Calculated properties

r2SCAN meta-GGA run on ScPtZn2 (Fm-3m), (311) face finished: surface energy per unit area = 1.53 J m-2
r2SCAN+rVV10 run on In4Ga3P3Se6 (F222), (131) face finished: surface energy per unit area = 0.66 J m-2
r2SCAN meta-GGA run on rutile-type SiO2, (100) face finished: surface energy per unit area = 1.34 J m-2 [measured: SiO2 (amorphous): mean surface energy 0.26 J/m² (296 K, total surface energy, anhydrous, heat of solution)]
r2SCAN meta-GGA run on Ni2BeSi (P21), (10-1) face, nonmagnetic calculation finished: surface energy per unit area = 2.20 J m-2